GeSi4H2I (C2/m)
functional: HSE06
computed bandgap energy: 1.8 eV

CsZr<sub>12</sub>Si<sub>12</sub>Te<sub>8</sub>Se<sub>4</sub>I (No. 65)
functional: r2SCAN+rVV10
volume per atom: 22 Å3/atom

yttrium uranium oxide YUO<sub>4</sub> (No. 70)
functional: r2SCAN
volume per atom: 13 Å3/atom

MgCoSnO4 (Imma)
functional: HSE06
computed direct band gap: 3.11 eV

tantalum molybdenum arsenide TaMoAs (No. 129)
functional: r2SCAN+rVV10
modulus of rigidity: 107 GPa
tensile modulus: 253 GPa

MgSb2S4 (Pnma)
functional: HSE06
volume per atom: 23 Å3/atom

TiGe2F8 (P21/c)
functional: r2SCAN+rVV10
hole self-trapping energy: 1.70 eV
depth of the in-gap state of the self-trapped hole: 3.39 eV

Sc<sub>3</sub>ThTiCN<sub>4</sub> (No. 12)
functional: r2SCAN
volume per atom: 13 Å3/atom

Mo2AuN (P-3m1)
functional: r2SCAN
density ρ: 12.56 g/cm^3
cohesive energy: 5.06 eV atom⁻¹
density of states at the Fermi level: 0.638 per eV per atom

InGaTeO<sub>6</sub> (No. 150)
functional: HSEsol
volume per atom: 11 Å3/atom

tungsten molybdenum nitride W<sub>2</sub>MoN<sub>3</sub> (No. 123), (100)-oriented surface
functional: r2SCAN
specific surface energy: 2.0 J/m^2

zirconium germanide Zr<sub>5</sub>Ge<sub>2</sub> (No. 15)
functional: r2SCAN
compression modulus: 114 GPa

calcium tungsten oxide Ca<sub>3</sub>WO<sub>6</sub> (No. 148)
functional: PBEsol
modulus of rigidity: 51 GPa
tensile modulus: 134 GPa

In2(CN2)3 (P321)
functional: r2SCAN
magnetic moment: 0.0 Bohr magnetons per atom

tantalum tungsten molybdenum nitride TaW<sub>3</sub>Mo<sub>16</sub>N<sub>10</sub> (No. 44)
functional: r2SCAN
volume per atom: 12 Å3/atom

lithium zinc indium telluride LiZn<sub>2</sub>InTe<sub>4</sub> (No. 31)
functional: HSE06
volume per atom: 31 Å3/atom